## sinoite (disilicon dinitride oxide), substitutional Cr on the Si site, M_tot = 2 μ_B at q = 0, M_tot = 3 μ_B at q = -1
HSE06 results
(0/1−) defect level above the top of the valence band: 3.30 eV
(0/1−) defect level below the bottom of the conduction band: 3.30 eV

## AlAs8Ga7 (F-43m), interstitial B, chemically ordered alloy
DD-RSH-CAM results
remark: a lower state may be missing; spin-orbit coupling matters here, and is left out; a charge may not be stable; this method missed its lab check
(1+/0) defect level above the top of the valence band: 1.18 eV
(1+/0) defect level below the bottom of the conduction band: 0.53 eV
(0/1−) defect level above the top of the valence band: 1.19 eV
(0/1−) defect level below the bottom of the conduction band: 0.52 eV

## 2H-molybdenum diselenide, interstitial K
HSE06 + a hydrogenic model with r2SCAN's band mass results
remark: a lower state may be missing; this method missed its lab check
(1+/0) defect level above the top of the valence band: 1.36 eV
(1+/0) defect level below the bottom of the conduction band: 0.05 eV

## stibnite antimony trisulfide, interstitial Ar
r2SCAN+rVV10 with HSE06 band edges results
remark: the carriers may be the host's own; a lower state may be missing; a charge may not be stable
(0/2−) defect level above the top of the valence band: 1.57 eV
(0/2−) defect level below the bottom of the conduction band: 0.26 eV

## Al3GaP4 (P-43m), interstitial Ta, chemically ordered alloy
G₀W₀@r2SCAN + r2SCAN relaxation energies results
remark: a lower state may be missing; spin-orbit coupling matters here, and is left out; less sure for a partly filled d or f shell; a charge may not be stable; not converged with the cell's size; not checked against measurements
(0/1−) defect level above the top of the valence band: 2.47 eV

## Te vacancy filled by NH2 in a freestanding 2H-MoTe2 monolayer
r2SCAN+rVV10 with spin–orbit coupling results
remark: the same atoms are lower as another defect; such values missed their lab check
(0/1−) defect level above the top of the valence band: 1.10 eV
(0/1−) defect level below the bottom of the conduction band: -0.07 eV
CTL (0/-1) w.r.t. vacuum: -3.84 eV
(1−/2−) defect level above the top of the valence band: 1.66 eV
(1−/2−) defect level below the bottom of the conduction band: -0.62 eV
CTL (-1/-2) w.r.t. vacuum: -3.29 eV

## 3C-SiC (F-43m), C on Si's site next to N on C's site, in its lowest form at each charge
HSE06 results
remark: not checked against measurements
(1+/0) defect level above the top of the valence band: 1.75 eV
∂(ε(+1/0) − E_VBM)/∂P: 7 meV/GPa
d(EC − ET)/dp, +1/0 level: -10 meV/GPa

## platinum ad-atom on a free-standing GaS sheet one layer thick
r2SCAN+rVV10 with spin–orbit coupling results
remark: an unsure charge correction; such values missed their lab check
(1−/2−) defect level above the top of the valence band: 3.10 eV
(1−/2−) defect level below the bottom of the conduction band: -0.30 eV
CTL (-1/-2) w.r.t. vacuum: -3.39 eV

## V atom inserted into amorphous Si3N4, averaged over the lowest-energy site in each cell
r2SCAN+rVV10 on r2SCAN geometries results
remark: not checked against measurements; a learned potential made the glass; the guest binds to a flaw of the glass in some cells
(3+/2+) defect level above the top of the valence band: 0.46 eV
(2+/0) defect level above the top of the valence band: 1.46 eV

## Al3N4Y (Cm), interstitial Li, chemically ordered alloy
DD-RSH-CAM + a hydrogenic model with r2SCAN's band mass results
remark: a lower state may be missing; this method missed its lab check
(1+/0) defect level above the top of the valence band: 4.22 eV
(1+/0) defect level below the bottom of the conduction band: 0.04 eV

## Al4AsSb3 (P-43m), substitutional F on the Sb site, chemically ordered alloy
DD-RSH-CAM results
remark: spin-orbit coupling matters here, and is left out; a charge may not be stable
(0/2−) defect level above the top of the valence band: 1.34 eV
(0/2−) defect level below the bottom of the conduction band: 0.14 eV

## boron nitride (F-43m), substitutional Ni on the B site, M_tot = 3 μ_B at q = 0, M_tot = 2 μ_B at q = -1
r2SCAN results
remark: this method missed its lab check
(0/1−) defect level above the top of the valence band: 2.42 eV
(0/1−) defect level below the bottom of the conduction band: 2.57 eV